Simulation summary

[HSE06 hybrid DFT] PtC4N2H16Cl6 (space group Immm): calculated E_g^dir = 3.58 eV, calculated fundamental gap including spin–orbit effects = 3.46 eV, calculated direct band gap with SOC = 3.47 eV